First-principles data

formula  space group  case  method  shortest Sc–Sc distance [Å]  d_min(Sc–Al) [Å]  shortest Al–Al distance [Å]
Al3Sc  Pm-3m  antisite disorder, long-range order parameter 0.74, where 1 is ordered and 0 random  DFT-PBEsol  2.86  2.79  2.71